Relaxed structures from a DFT study of these cases:
- (cyclopentadienyl)indium adsorbed on a full inhibitor layer of aniline (bound by aniline → C6H6N* + ½ H2; 4.5 per nm²) on bare TiN(100)
- the reaction [C6H6N]* + InCp → C5H5* + [C6H6N]In (InCp = (cyclopentadienyl)indium) at a full inhibitor layer of aniline (bound by aniline → C6H6N* + ½ H2; 4.5 per nm²) on bare TiN(100)
- (cyclopentadienyl)indium adsorbed on a full inhibitor layer of aniline (bound by aniline → C6H6N* + ½ H2; 4.5 per nm²), less one molecule per cell, on bare TiN(100)
- the reaction [C6H5N]H* + InCp → [C6H5N]In* + CpH (InCp = (cyclopentadienyl)indium) at a full inhibitor layer of aniline (bound by aniline → C6H6N* + ½ H2; 4.5 per nm²), less one molecule per cell, on bare TiN(100)

They can include metastable forms and reference structures, such as a clean host or a free molecule. Learned potentials proposed many of the starting structures, and made any amorphous part.

A slab (C47H47InN87Ti80), relaxed in r2SCAN+rVV10 with the first 80 atoms held:
262
Lattice="13.3585 0 0 0 13.3585 0 0 0 27.5" pbc="T T F"
N 0 0 6
N 6.679 0 6
Ti 4.676 0.668 6
Ti 11.355 0.668 6
N 2.672 1.336 6
N 9.351 1.336 6
Ti 0.668 2.004 6
Ti 7.347 2.004 6
N 5.343 2.672 6
N 12.023 2.672 6
Ti 3.34 3.34 6
Ti 10.019 3.34 6
N 1.336 4.008 6
N 8.015 4.008 6
Ti 6.011 4.676 6
Ti 12.691 4.676 6
N 4.008 5.343 6
N 10.687 5.343 6
Ti 2.004 6.011 6
Ti 8.683 6.011 6
N 0 6.679 6
N 6.679 6.679 6
Ti 4.676 7.347 6
Ti 11.355 7.347 6
N 2.672 8.015 6
N 9.351 8.015 6
Ti 0.668 8.683 6
Ti 7.347 8.683 6
N 5.343 9.351 6
N 12.023 9.351 6
Ti 3.34 10.019 6
Ti 10.019 10.019 6
N 1.336 10.687 6
N 8.015 10.687 6
Ti 6.011 11.355 6
Ti 12.691 11.355 6
N 4.008 12.023 6
N 10.687 12.023 6
Ti 2.004 12.691 6
Ti 8.683 12.691 6
Ti 0 0 8.112
Ti 6.679 0 8.112
N 4.676 0.668 8.112
N 11.355 0.668 8.112
Ti 2.672 1.336 8.112
Ti 9.351 1.336 8.112
N 0.668 2.004 8.112
N 7.347 2.004 8.112
Ti 5.343 2.672 8.112
Ti 12.023 2.672 8.112
N 3.34 3.34 8.112
N 10.019 3.34 8.112
Ti 1.336 4.008 8.112
Ti 8.015 4.008 8.112
N 6.011 4.676 8.112
N 12.691 4.676 8.112
Ti 4.008 5.343 8.112
Ti 10.687 5.343 8.112
N 2.004 6.011 8.112
N 8.683 6.011 8.112
Ti 0 6.679 8.112
Ti 6.679 6.679 8.112
N 4.676 7.347 8.112
N 11.355 7.347 8.112
Ti 2.672 8.015 8.112
Ti 9.351 8.015 8.112
N 0.668 8.683 8.112
N 7.347 8.683 8.112
Ti 5.343 9.351 8.112
Ti 12.023 9.351 8.112
N 3.34 10.019 8.112
N 10.019 10.019 8.112
Ti 1.336 10.687 8.112
Ti 8.015 10.687 8.112
N 6.011 11.355 8.112
N 12.691 11.355 8.112
Ti 4.008 12.023 8.112
Ti 10.687 12.023 8.112
N 2.004 12.691 8.112
N 8.683 12.691 8.112
N 0.001 0.006 10.248
Ti 4.699 0.657 10.226
Ti 11.352 0.657 10.24
N 9.35 1.327 10.235
Ti 0.683 2.032 10.212
Ti 7.35 1.994 10.238
N 5.34 2.679 10.247
N 12.014 2.671 10.237
Ti 3.312 3.353 10.226
Ti 9.984 3.352 10.21
N 1.34 4.01 10.249
Ti 6.052 4.687 10.236
Ti 12.73 4.672 10.212
N 4.007 5.345 10.25
N 10.686 5.341 10.238
Ti 1.961 6.005 10.232
Ti 8.64 6.001 10.213
Ti 4.695 7.335 10.224
Ti 11.384 7.331 10.225
N 2.676 8.006 10.242
N 9.358 8.009 10.238
Ti 0.677 8.695 10.23
Ti 7.347 8.68 10.225
N 5.337 9.359 10.244
N 12.016 9.351 10.235
Ti 3.309 10.031 10.226
Ti 9.988 10.046 10.219
Ti 12.727 11.338 10.222
Ti 6.052 11.368 10.243
N 4.015 12.021 10.249
N 10.689 12.023 10.246
Ti 1.991 12.677 10.232
Ti 8.647 12.679 10.221
N 6.678 0.003 10.266
N 2.68 1.331 10.254
N 8.012 3.999 10.255
N 6.675 6.685 10.261
N 13.357 6.688 10.259
N 1.339 10.686 10.261
N 8.014 10.682 10.256
Ti 9.347 1.335 12.231
Ti 12.006 2.645 12.236
Ti 5.359 2.661 12.231
Ti 10.665 5.321 12.231
Ti 3.998 5.352 12.237
Ti 2.656 8.026 12.236
Ti 9.367 8.009 12.219
Ti 5.347 9.344 12.223
Ti 12.037 9.354 12.223
Ti 3.99 12.035 12.245
Ti 0.003 13.357 12.245
N 4.655 0.671 12.336
Ti 2.673 1.354 12.267
N 0.661 1.981 12.277
N 7.35 2.004 12.336
N 3.352 3.347 12.337
N 10.02 3.325 12.289
N 12.694 4.68 12.284
N 8.699 6.016 12.317
N 4.649 7.351 12.336
N 11.34 7.352 12.321
N 0.665 8.688 12.347
N 7.352 8.684 12.303
N 3.357 10.016 12.343
N 10.029 10 12.304
Ti 10.694 12.042 12.256
N 8.707 12.686 12.324
N 11.358 0.671 12.399
N 6.005 4.684 12.367
N 2.004 6.023 12.377
Ti 13.311 6.694 12.433
N 6.015 11.349 12.378
N 12.686 11.358 12.352
N 2.005 12.707 12.357
Ti 8.043 4.005 12.526
Ti 6.667 6.682 12.494
Ti 1.358 10.68 12.537
Ti 8.058 10.668 12.535
Ti 6.661 13.339 12.543
Ti 1.335 4.016 12.591
H 10.837 10.778 14.208
H 9.715 1.876 14.373
N 1.122 3.711 14.425
H 2.966 8.526 14.42
N 6.676 0.208 14.511
N 8.174 4.074 14.497
H 10.344 6.541 14.521
N 6.707 7.015 14.485
N 8.175 10.619 14.521
N 1.426 10.737 14.531
N 13.069 6.607 14.559
H 5.273 4.785 14.742
H 7.213 7.878 14.671
H 5.17 11.344 14.671
H 7.239 1.019 14.762
H 7.764 4.943 14.831
H 3.572 2.941 14.915
In 12.374 4.373 14.859
H 0.653 6.703 14.938
H 7.249 10.613 14.949
H 1.073 11.626 14.876
C 1.47 2.539 15.044
C 2.832 2.219 15.241
C 10.476 11.086 15.182
C 10.782 7.103 15.339
H 12.821 1.776 15.363
C 9.376 2.146 15.37
C 12.177 7.253 15.444
C 2.598 8.788 15.409
C 0.525 1.589 15.504
C 9.103 10.954 15.476
C 8.63 3.327 15.551
C 6.135 6.544 15.639
C 1.844 9.966 15.582
C 5.417 11.8 15.627
C 6.202 12.972 15.65
C 5.385 5.349 15.663
H 12.45 11.429 15.875
C 3.215 1.092 15.955
H 4.263 0.916 16.145
C 0.922 0.47 16.219
H 10.362 0.465 16.243
H 8.87 7.378 16.246
C 11.405 11.411 16.158
H 3.577 7.111 16.299
C 9.934 7.561 16.339
C 9.805 1.374 16.436
C 2.268 0.213 16.463
C 2.999 8.008 16.483
C 12.665 7.923 16.571
H 0.151 13.176 16.617
H 0.376 8.019 16.693
H 4.387 10.3 16.75
H 4.311 3.924 16.839
H 1.483 5.34 16.808
C 4.97 11.211 16.802
C 8.727 11.17 16.82
C 6.471 0.183 16.913
C 8.38 3.718 16.885
C 4.868 4.854 16.852
C 6.302 7.228 16.864
H 6.84 8.172 16.868
C 1.539 10.318 16.917
H 7.055 1.096 16.959
H 2.585 12.709 17.033
H 7.826 4.633 17.067
H 7.687 11.054 17.098
H 0.943 11.203 17.099
H 12.135 5.442 17.438
C 10.439 8.208 17.458
C 11.01 11.655 17.466
C 12.921 4.726 17.649
C 11.812 8.395 17.556
C 9.52 1.761 17.74
C 1.015 5.079 17.769
C 2.691 8.384 17.787
C 9.657 11.526 17.78
C 8.818 2.948 17.95
C 5.789 6.72 18.044
C 1.964 9.555 17.989
C 5.258 11.781 18.038
C 12.745 3.458 18.104
C 5.07 5.526 18.054
C 6.001 12.962 18.077
H 11.797 2.939 18.158
H 9.773 8.565 18.233
H 11.735 11.912 18.229
C 1.623 3.842 18.341
H 1.161 5.962 18.404
H 12.235 8.901 18.417
C 0.663 2.912 18.523
H 2.678 3.723 18.537
H 9.841 1.149 18.573
H 3.026 7.781 18.621
H 9.318 11.696 18.796
H 0.811 1.911 18.902
H 4.898 11.32 18.95
H 6.227 0.074 19.028
H 8.6 3.278 18.96
H 4.678 5.13 18.982
H 5.943 7.269 18.966
H 1.712 9.871 18.995

A slab (C42H41InN87Ti80), relaxed in r2SCAN+rVV10 with the first 80 atoms held:
251
Lattice="13.3585 0 0 0 13.3585 0 0 0 27.5" pbc="T T F"
N 0 0 6
N 6.679 0 6
Ti 4.676 0.668 6
Ti 11.355 0.668 6
N 2.672 1.336 6
N 9.351 1.336 6
Ti 0.668 2.004 6
Ti 7.347 2.004 6
N 5.343 2.672 6
N 12.023 2.672 6
Ti 3.34 3.34 6
Ti 10.019 3.34 6
N 1.336 4.008 6
N 8.015 4.008 6
Ti 6.011 4.676 6
Ti 12.691 4.676 6
N 4.008 5.343 6
N 10.687 5.343 6
Ti 2.004 6.011 6
Ti 8.683 6.011 6
N 0 6.679 6
N 6.679 6.679 6
Ti 4.676 7.347 6
Ti 11.355 7.347 6
N 2.672 8.015 6
N 9.351 8.015 6
Ti 0.668 8.683 6
Ti 7.347 8.683 6
N 5.343 9.351 6
N 12.023 9.351 6
Ti 3.34 10.019 6
Ti 10.019 10.019 6
N 1.336 10.687 6
N 8.015 10.687 6
Ti 6.011 11.355 6
Ti 12.691 11.355 6
N 4.008 12.023 6
N 10.687 12.023 6
Ti 2.004 12.691 6
Ti 8.683 12.691 6
Ti 0 0 8.112
Ti 6.679 0 8.112
N 4.676 0.668 8.112
N 11.355 0.668 8.112
Ti 2.672 1.336 8.112
Ti 9.351 1.336 8.112
N 0.668 2.004 8.112
N 7.347 2.004 8.112
Ti 5.343 2.672 8.112
Ti 12.023 2.672 8.112
N 3.34 3.34 8.112
N 10.019 3.34 8.112
Ti 1.336 4.008 8.112
Ti 8.015 4.008 8.112
N 6.011 4.676 8.112
N 12.691 4.676 8.112
Ti 4.008 5.343 8.112
Ti 10.687 5.343 8.112
N 2.004 6.011 8.112
N 8.683 6.011 8.112
Ti 0 6.679 8.112
Ti 6.679 6.679 8.112
N 4.676 7.347 8.112
N 11.355 7.347 8.112
Ti 2.672 8.015 8.112
Ti 9.351 8.015 8.112
N 0.668 8.683 8.112
N 7.347 8.683 8.112
Ti 5.343 9.351 8.112
Ti 12.023 9.351 8.112
N 3.34 10.019 8.112
N 10.019 10.019 8.112
Ti 1.336 10.687 8.112
Ti 8.015 10.687 8.112
N 6.011 11.355 8.112
N 12.691 11.355 8.112
Ti 4.008 12.023 8.112
Ti 10.687 12.023 8.112
N 2.004 12.691 8.112
N 8.683 12.691 8.112
N 0.002 0.005 10.248
Ti 4.694 0.657 10.226
Ti 11.349 0.655 10.239
N 9.352 1.328 10.235
Ti 0.686 2.031 10.215
Ti 7.353 1.987 10.239
N 5.339 2.679 10.243
N 12.015 2.671 10.236
Ti 3.307 3.352 10.225
Ti 9.982 3.352 10.21
Ti 6.051 4.689 10.233
Ti 12.728 4.673 10.215
N 4.006 5.345 10.248
N 10.685 5.34 10.237
Ti 1.959 6.005 10.232
Ti 8.639 6.003 10.211
Ti 4.697 7.336 10.223
Ti 11.386 7.331 10.225
N 2.677 8.006 10.241
N 9.358 8.01 10.235
Ti 0.678 8.693 10.228
Ti 7.346 8.678 10.227
N 5.338 9.36 10.244
N 12.016 9.351 10.233
Ti 3.309 10.032 10.226
Ti 9.986 10.047 10.217
Ti 12.729 11.338 10.221
Ti 6.055 11.368 10.245
N 4.016 12.021 10.249
N 10.69 12.022 10.247
Ti 1.994 12.679 10.234
Ti 8.651 12.681 10.227
N 6.678 0.002 10.267
N 2.679 1.331 10.253
N 1.337 4.011 10.251
N 8.01 3.997 10.253
N 6.675 6.685 10.261
N 13.356 6.688 10.26
N 1.339 10.686 10.26
N 8.014 10.682 10.257
Ti 9.365 1.347 12.244
Ti 12.008 2.631 12.227
Ti 5.353 2.66 12.224
Ti 10.655 5.319 12.225
Ti 4.001 5.352 12.235
Ti 2.658 8.025 12.235
Ti 9.365 8.013 12.214
Ti 5.349 9.344 12.224
Ti 12.037 9.356 12.22
Ti 3.987 12.035 12.245
Ti 0.005 13.351 12.244
N 4.654 0.673 12.329
Ti 2.672 1.358 12.279
N 0.659 1.981 12.288
N 7.34 1.999 12.328
N 10.021 3.326 12.297
N 3.352 3.352 12.324
N 12.683 4.677 12.309
N 8.698 6.016 12.313
N 4.651 7.351 12.335
N 11.341 7.352 12.317
N 0.667 8.689 12.339
N 7.352 8.683 12.309
N 3.358 10.016 12.34
N 10.029 10 12.3
Ti 10.695 12.041 12.256
N 8.708 12.687 12.329
N 11.363 0.667 12.392
N 6.003 4.682 12.366
N 2.002 6.025 12.375
Ti 13.313 6.708 12.446
N 6.017 11.35 12.384
N 12.688 11.356 12.352
N 2.004 12.704 12.361
Ti 8.021 3.997 12.508
Ti 6.671 6.681 12.508
Ti 1.359 10.674 12.545
Ti 8.062 10.668 12.544
Ti 6.661 13.337 12.544
Ti 1.331 4.022 12.598
H 10.87 10.724 14.2
H 8.952 1.442 14.376
N 1.14 3.738 14.439
H 2.991 8.49 14.4
N 6.632 0.21 14.52
N 8.176 4.026 14.478
H 10.405 6.818 14.472
N 6.722 6.988 14.493
N 8.207 10.62 14.526
N 1.435 10.695 14.535
N 13.122 6.669 14.561
H 3.586 2.872 14.745
H 5.339 4.726 14.734
H 7.208 7.862 14.687
H 5.217 11.297 14.701
H 7.07 1.094 14.765
In 12.39 4.448 14.824
H 7.869 4.925 14.844
H 0.712 6.709 14.939
H 1.081 11.58 14.892
H 7.286 10.626 14.964
C 2.843 2.165 15.093
C 1.487 2.563 15.05
C 9.331 2.019 15.22
C 10.522 11.043 15.174
C 10.857 7.266 15.35
C 8.875 3.335 15.429
C 2.627 8.745 15.393
C 12.256 7.282 15.497
C 9.149 10.947 15.474
C 0.551 1.664 15.618
H 12.852 1.913 15.616
C 1.865 9.916 15.578
H 4.284 0.736 15.74
C 3.235 0.978 15.696
C 5.449 5.277 15.664
C 6.177 6.485 15.651
C 5.471 11.749 15.656
C 6.218 12.946 15.67
H 12.509 11.34 15.859
H 10.413 0.332 15.959
C 11.465 11.349 16.144
C 0.96 0.487 16.228
C 10.103 1.35 16.157
H 8.952 7.668 16.223
C 2.304 0.125 16.271
H 3.622 7.065 16.264
C 10.025 7.723 16.363
C 3.044 7.96 16.458
C 9.192 3.925 16.671
C 12.768 7.779 16.701
H 0.201 13.218 16.688
H 4.383 3.83 16.825
C 4.936 4.763 16.846
H 4.487 10.225 16.788
C 5.05 11.15 16.835
C 8.783 11.191 16.815
H 2.633 12.573 16.751
C 6.489 0.164 16.931
H 8.835 4.931 16.874
C 6.342 7.154 16.882
H 0.479 7.761 16.858
H 6.864 8.107 16.897
C 1.573 10.259 16.919
H 7.059 1.088 16.969
H 0.975 11.141 17.113
H 7.742 11.101 17.1
C 10.443 1.971 17.353
C 11.079 11.62 17.449
C 10.55 8.214 17.549
C 9.964 3.257 17.605
C 11.931 8.24 17.704
C 2.747 8.328 17.767
C 9.725 11.538 17.768
C 2.018 9.494 17.982
H 11.047 1.449 18.085
C 5.128 5.427 18.054
C 5.834 6.628 18.057
C 5.33 11.732 18.067
C 6.043 12.931 18.099
H 11.814 11.863 18.209
H 9.896 8.575 18.332
H 10.202 3.75 18.541
H 3.085 7.717 18.593
H 12.37 8.617 18.621
H 9.393 11.734 18.782
H 6.263 0.048 19.048
H 4.733 5.016 18.974
H 5.982 7.169 18.985
H 1.774 9.804 18.992
H 4.987 11.266 18.982
